First-principles data

We ran optB88-vdW//rev-vdW-DF2 on the bond scission of adsorbed CH₃C(O)CHCHCHC that gives CH₃C(O)CHCCHC* and H* on ruthenium (0001) (remark: the same calculation in rev-vdW-DF2 missed its lab check) and found that its activation barrier from the adsorbed reactant is 0.40 eV.
We ran RPBE//rev-vdW-DF2 on the reaction BH2F* → BH2* + F* on Mo(110) and found that its activation barrier from the adsorbed reactant is 0.62 eV and its energy of the transition state relative to the gas-phase reactant is -0.86 eV.